First-principles data

r²SCAN+rVV10 run on NaTe4 (#2) finished: formation enthalpy = -0.32 eV atom⁻¹
HSEsol run on HfIBr2 (#38) finished: theoretical minimum direct band gap = 0.96 eV, volumetric mass density = 5.40 g/cc, E_hull (compound itself excluded from the hull) = 1 meV/atom
r²SCAN+U run on RbFe2OCl5 (#2) finished: maximum local magnetic moment = 3.75 μ_B, magnetization = 0.00 T, E(lowest non-FM order) − E(FM) = -115 meV per magnetic atom
r²SCAN+U run on CsK2CoF6 (#2) finished: atomic volume = 17.3 Å³ per atom
DFT (r2SCAN) run on CeTcFeB6 (Imm2) finished: volumetric mass density = 6.99 g/cc, E_hull (compound itself excluded from the hull) = 34 meV/atom, cohesive energy E_c = 6.29 eV atom⁻¹, N(E_F) = 0.48 per eV per atom
DFT (PBE) run on zircon-type SmCrO4 finished: modulus of rigidity = 40.8 GPa, Young modulus = 110 GPa
r²SCAN+U run on GdMn3V4O12 (#204) finished: volumetric mass density = 5.78 g/cc, E_hull (compound itself excluded from the hull) = 38 meV/atom
r²SCAN+rVV10 run on Na2ZnSe2 (#72) finished: modulus of rigidity = 13 GPa, Young modulus = 35 GPa